{"compound": "Sc2GaAlO6", "space_group": "R-3", "method": "PBEsol", "hole effective mass mh* harmonically averaged over directions [m_e]": 1.175, "modulus of rigidity (Hill average) [GPa]": 86.23, "Young's modulus E in the Hill approximation [GPa]": 219.8, "stiffness matrix element C11 [GPa]": 357.2, "stiffness matrix element C12 [GPa]": 167.3, "stiffness matrix element C13 [GPa]": 72.52}
{"compound": "La₅As₄Bi(112̄0) surface", "space_group": "R3̄m, No. 166", "system": "4.4 Å thick film", "method": "r2SCAN", "surface energy γ [J m-2]": 0.9}
{"compound": "SrCoRuGe2", "space_group": "I-4m2", "system": "(100) surface, 6.2 Å film", "method": "r2SCAN", "electron work function [eV]": 3.9}
{"compound": "Nb3Au", "space_group": "Pm-3n", "system": "Zr substituting for Nb, 1 in 24", "method": "HSE12", "DOS near EF (about ±0.4 eV) [states/eV per atom]": 0.800}
{"compound": "CrBr₂(001) surface", "space_group": "P4₂/mnm, No. 136", "system": "9.4 Å thick film", "method": "PBEsol+DMFT", "maximum dynamically screened moment of a d shell in the paramagnetic state [μB]": 4.041, "largest instantaneous d-shell magnetic moment [μB]": 4.102}
{"compound": "ZrPS(100) surface", "space_group": "P4/nmm, No. 129", "system": "7.1 Å thick film", "method": "HSE06", "computed smallest direct gap [eV]": 0.615}
{"compound": "Au5Al2", "space_group": "P-1", "system": "Zn substituting for Al, 1 in 8", "method": "r2SCAN", "remark": "doubtful: it includes the strain energy of another functional's geometry", "ΔE_sub [eV]": 0.5}
{"compound": "Hf3Pd4", "space_group": "R-3", "system": "neutral Hf-on-Pd antisite (14-fold site), 28-atom cell", "method": "SG4", "DOS near EF (about ±0.4 eV) [states/eV per atom]": 0.806}
{"compound": "CaMg5Sc4", "space_group": "P4/mmm", "method": "LDA", "DOS near EF (about ±0.4 eV) [states/eV per atom]": 1.111}
{"compound": "TeSe₂", "space_group": "C2/m, No. 12", "system": "2D slab, 4-layer stack", "method": "rVV10", "cleavage energy [J m-2]": 0.5}
{"compound": "IrNi₃Ge₂", "space_group": "Pmc2₁, No. 26", "system": "neutral V_Ni (4-fold site), 24-atom cell, chemical potentials of the pure elements", "method": "SevenNet-0 (machine-learned potential)", "formation enthalpy [eV]": 0.5}
{"compound": "Pb₆Se₅Te(010) surface", "space_group": "C2/m, No. 12", "system": "19.6 Å thick film", "method": "PBEsol", "ionization potential (IP) [eV]": 4.5}
{"compound": "Ag₂SnSb", "space_group": "P2₁/m, No. 11", "system": "neutral Hᵢ, 32-atom cell, chemical potentials of the pure elements", "method": "PBEsol", "formation enthalpy [eV]": 0.6}
{"compound": "Sc₆Sb₅Se", "space_group": "C2/m, No. 12", "method": "r2SCAN", "formation energy from the elements [eV per atom]": -1.3}
{"compound": "4H-SiC", "space_group": "P63mc", "system": "Ag substituting for Si (site 1 of 2), 1 in 16", "method": "r2SCAN", "lattice parameter a [angstrom]": 3.096, "unit-cell parameter c [angstrom]": 10.21, "mean dopant–neighbour distance over the 4 closest atoms [angstrom]": 2.136, "change in cell volume per atom [%]": 2.604}
{"compound": "Fe₃Al₂Si", "space_group": "P6₃/mmc, No. 194", "method": "PBEsol", "volume per atom [Å³/atom]": 12}
{"compound": "Ga4Al2N3P3", "space_group": "P2", "system": "neutral N vacancy (next to 2 Al and 2 Ga), 24-atom cell, from the pure elements", "method": "SOGGA", "formation enthalpy [eV]": 2.4}
{"compound": "BaMo₃Te₃", "system": "slab model of the (0001) surface, about 11 Å thick, with strontium in place of the outermost barium", "method": "HISS", "electron work function [eV]": 3.4}
{"compound": "CrB4", "space_group": "Immm", "method": "PBEsol", "DOS near EF (about ±0.4 eV) [states/eV per atom]": 0.131, "modulus of rigidity (Hill average) [GPa]": 268.9, "Young's modulus E in the Hill approximation [GPa]": 617.0, "Poisson's ratio (Voigt–Reuss–Hill average)": 0.147, "longitudinal acoustic velocity (polycrystalline average) [km s⁻¹]": 12.23, "aggregate shear-wave velocity VS [km s⁻¹]": 7.866}
{"compound": "W₂Fe₃Si", "space_group": "P6₃/mmc, No. 194", "system": "Hf_W, 8.33% Hf-doped", "method": "PBEsol", "lattice parameter a [angstrom]": 4.714, "unit-cell parameter c [angstrom]": 7.587, "mean dopant–neighbour distance over the 16 closest atoms [angstrom]": 2.807, "change in cell volume per atom [%]": 1.108}
{"compound": "K₂NaNbSe₄(001) surface", "space_group": "I4̄2m, No. 121", "system": "10.9 Å thick film", "method": "TASK", "CBM depth below vacuum [eV]": 3.2}
{"compound": "Mg₅Ni₃O₈", "space_group": "R3̄m, No. 166", "system": "neutral V_O (next to 3 Mg and 3 Ni), supercell size: 32 atoms", "method": "PBEsol", "remark": "doubtful: two programs disagree under PBEsol", "computed HOMO-LUMO energy gap ΔEHL [eV]": 0.000}
{"compound": "MnNi₅P", "space_group": "P4/mmm, No. 123", "system": "Cu_Ni (11-fold site), 1 in every 20 substituted", "method": "r2SCAN", "ΔE_sub [eV]": 0.4}
{"compound": "CrIrCo₂(110) surface", "space_group": "Cmcm, No. 63", "system": "8.8 Å thick film", "method": "r2SCAN", "remark": "doubtful", "surface energy γ [J m-2]": 3.0}
{"compound": "Ga₂BN₃", "space_group": "Amm2, No. 38", "method": "r2SCAN+rVV10", "D_calc [g/cm³]": 4.615, "mean nearest-neighbour distance [angstrom]": 1.582, "lattice parameter a [angstrom]": 6.087, "b-axis lattice constant [angstrom]": 8.884, "unit-cell parameter c [angstrom]": 5.117, "avg. distance from B to its 3 NNs [angstrom]": 1.459}
{"compound": "Ga₃Al₅As₈", "space_group": "Pmm2, No. 25", "system": "neutral V_Ga (site 2 of 2), 64-atom cell, chemical potentials of the pure elements", "method": "vdW-DF2", "remark": "doubtful: it includes the strain energy of another functional's geometry", "formation enthalpy [eV]": 2.5}
{"compound": "HfZr₃S₆(010) surface", "space_group": "C2/m, No. 12", "system": "10.7 Å thick film", "method": "PBEsol", "surface energy γ [J m-2]": 0.8}
{"compound": "VIr3", "space_group": "Pm-3m", "system": "Nb substituting for V, 1 in 8", "method": "PBEsol", "DOS near EF (about ±0.4 eV) [states/eV per atom]": 0.620}
{"compound": "Rb₅ClI₄", "space_group": "Immm, No. 71", "method": "PET-OMat-S (machine-learned potential)", "bulk modulus B [GPa]": 10}
{"compound": "Zn₅SeTe₄(100) surface", "space_group": "I4̄m2, No. 119", "system": "6.4 Å thick film", "method": "HSE06", "CBM depth below vacuum [eV]": 3.4}
{"compound": "Sc₂O", "space_group": "P3̄m1, No. 164", "method": "PET-MAD-S 1.6 (machine-learned potential)", "volume per atom [Å³/atom]": 15}
{"compound": "TiRu₂Ni₃Al₄", "space_group": "P4mm, No. 99", "method": "SevenNet-l3i5 (machine-learned potential)", "formation energy from the elements [eV per atom]": -0.7}